{"compound": "CsGaBr4", "space_group": "Pnma", "system": "(100) surface, 18.2 Å film", "method": "r²SCAN", "E_vac − E_CBM [eV]": 2.76}
{"compound": "melilite-type FeBa2Ge2O7", "system": "neutral vacancy on the iron sublattice, 48-atom supercell", "method": "r2SCAN+rVV10", "cell spin magnetic moment [μ_B]": 14, "largest local magnetic moment (spin contribution) [μ_B]": 3.815}
{"compound": "HfFePdAl", "space_group": "I-4m2", "system": "Cd substituting for Al, 1 in 8", "method": "r²SCAN", "D(E) averaged from about 0.4 eV below to about 0.4 eV above E_F [states/eV per atom]": 0.643, "cell spin magnetic moment [μ_B]": 0.000, "largest local magnetic moment (spin contribution) [μ_B]": 2.046}
{"compound": "Al2CuPt3", "space_group": "P4/mmm, #123", "system": "neutral antisite copper on the aluminum sublattice, 24-atom supercell", "method": "r2SCAN+SOC", "D(E) averaged from about 0.4 eV below to about 0.4 eV above E_F [states/eV per atom]": 0.264}
{"compound": "Ni3PtCa2", "space_group": "R-3m, #166", "method": "r²SCAN", "unit-cell parameter a [Å]": 5.075, "c lattice constant [Å]": 12.84}
{"compound": "SnAu8Ca2", "space_group": "P-1, #2", "system": "platinum replacing gold (site 4 of 4), site fraction 1/24", "method": "GGA-PBEsol", "D(E) averaged from about 0.4 eV below to about 0.4 eV above E_F [states/eV per atom]": 0.341}
{"compound": "IrSr2Ge", "space_group": "R3m, #160", "method": "GGA-PBEsol", "formation energy per atom [eV/atom]": -0.48}
{"compound": "MnFeGe", "space_group": "Pnma", "system": "(001) surface, 11.2 Å film", "method": "GGA-PBEsol", "theoretical bandgap [eV]": 0.00}
{"compound": "BiMg8", "space_group": "I4/mmm, #139", "system": "neutral vacancy on the magnesium sublattice (next to 2 Bi and 10 Mg), 72-atom supercell", "method": "vdW-DF-C09", "remark": "doubtful", "D(E) averaged from about 0.4 eV below to about 0.4 eV above E_F [states/eV per atom]": 0.395}
{"compound": "Ga2Ru2V3", "space_group": "R-3m, #166", "method": "GGA-PBEsol", "mean atomic volume [A^3/atom]": 13.4}
{"compound": "ZnAgNi11Sb3", "space_group": "P4mm, #99", "method": "r²SCAN", "D(E) averaged from about 0.4 eV below to about 0.4 eV above E_F [states/eV per atom]": 0.748}
{"compound": "chalcopyrite SnMgSb2(110)", "system": "film thickness 6.9 Å", "method": "r²SCAN", "E_vac − E_CBM [eV]": 4.63}
{"compound": "BaZnCl4", "space_group": "Pbcn", "system": "(001) surface, 10.2 Å film", "method": "HSE", "E_vac − E_CBM [eV]": 2.52}
{"compound": "SnCuZr", "space_group": "P63mc, #186", "system": "neutral vacancy on the zirconium sublattice, 36 atoms per supercell, pure elements as reference", "method": "DFT-LDA", "remark": "doubtful: it includes the strain energy of another functional's geometry", "ΔE_f [eV]": 1.98}
{"compound": "SnMgP(10-11)", "space_group": "R-3m, #166", "system": "film thickness 7.6 Å", "method": "HSE", "theoretical bandgap [eV]": 0.00}
{"compound": "Al2B2PSbAs2", "space_group": "P1, #1", "method": "vdW-DF2", "remark": "doubtful: it includes the strain energy of another functional's geometry", "formation energy referenced to the Cm phases of Al2B2PAs3 and Al2B2PSb3 [meV atom⁻¹]": 56.71}
{"compound": "Ag2CdO4", "space_group": "C2/c", "system": "Zn substituting for Cd, 1 in 4", "method": "HSE", "unit-cell parameter a [Å]": 5.832, "c lattice constant [Å]": 10.08, "average distance from the impurity site to the 8 nearest atoms [Å]": 2.396, "change in average atomic volume [%]": -1.541}
{"compound": "gamma2-Al8Mn5", "system": "zinc replacing manganese (next to 6 Al and 6 Mn), site fraction 1/10", "method": "PBEsol+DMFT", "maximum long-time d-shell magnetic moment in the paramagnetic phase [μ_B]": 2.714, "largest instantaneous d-shell magnetic moment [μ_B]": 3.121}
{"compound": "BiAgBa(11-20)", "space_group": "P-6m2, #187", "system": "film thickness 7.3 Å", "method": "HSE", "remark": "doubtful: it includes the strain energy of another functional's geometry", "surface formation energy [J m-2]": 0.61}
{"compound": "ditantalum silicide (Ta2Si)", "space_group": "I4/mcm, #140", "system": "magnesium replacing silicon, dopant: Mg, 12.5%", "method": "DFT-LDA", "D(E) averaged from about 0.4 eV below to about 0.4 eV above E_F [states/eV per atom]": 0.628}
{"compound": "AuO(110)", "space_group": "I41/a, #88", "system": "film thickness 7.2 Å", "method": "HSE", "theoretical direct band gap [eV]": 0.353}
{"compound": "Al5RhMoW", "space_group": "P4/mmm, #123", "system": "silicon replacing aluminum (next to 6 Al, 2 Mo, 2 Rh and 2 W), site fraction 1/20", "method": "r2SCAN-L", "D(E) averaged from about 0.4 eV below to about 0.4 eV above E_F [states/eV per atom]": 0.642}
{"compound": "HfTa2TiSe8", "space_group": "Cm", "system": "sheet, 2 layers", "method": "DFT-LDA", "E_vac − E_F [eV]": 5.27}
{"compound": "GaAu3Sr", "space_group": "P4/nmm, #129", "method": "GGA-PBEsol", "reflectivity R(λ = 589 nm) [%]": 66.80, "index of refraction at 589 nm": 1.826, "k (589 nm)": 3.743, "k (193 nm)": 1.468}